First-principles data

Ga2Al2PBi3 [P3m1]; PBEsol; GH 22.36 GPa; Hill-averaged Young's modulus 58.11 GPa; C11 78.16 GPa; C12 37.25 GPa; C13 26.64 GPa; C33 97.03 GPa
Ga2Al2GeAs2Se [No. 5]; MACE-MPA-0+D3(BJ) (machine-learned potential); bulk modulus K 70 GPa
intermetallic Y6Co4NiPd [No. 139], +1.2% strain applied along the [100] axis; PBEsol; calculated bandgap 0.0 eV
LaCuGe2Si [I4mm]; optB88-vdW; cell volume per atom 20 A^3/atom